Calculated properties

compound, space group, theory, result
Ba3In2O5Se, P4/mmm, r²SCAN, √⟨u²⟩ per Cartesian component for Ba at 0 K 0.040 Å; √⟨u²⟩ per Cartesian component for In at 0 K 0.033 Å; √⟨u²⟩ per Cartesian component for O at 0 K 0.070 Å; √⟨u²⟩ per Cartesian component for Se at 0 K 0.050 Å
rhombohedral LaOF, -, r²SCAN, √⟨u²⟩ per Cartesian component for La at 0 K 0.032 Å; √⟨u²⟩ per Cartesian component for O at 0 K 0.057 Å; √⟨u²⟩ per Cartesian component for F at 0 K 0.062 Å
Ca3IrO6, R-3, r²SCAN, √⟨u²⟩ per Cartesian component for Ca at 0 K 0.046 Å; √⟨u²⟩ per Cartesian component for Ir at 0 K 0.027 Å; √⟨u²⟩ per Cartesian component for O at 0 K 0.056 Å
Ag2GaAlO4, "P-3m1, no. 164", r²SCAN, √⟨u²⟩ per Cartesian component for Ag at 0 K 0.038 Å; √⟨u²⟩ per Cartesian component for Ga at 0 K 0.035 Å; √⟨u²⟩ per Cartesian component for Al at 0 K 0.043 Å; √⟨u²⟩ per Cartesian component for O at 0 K 0.050 Å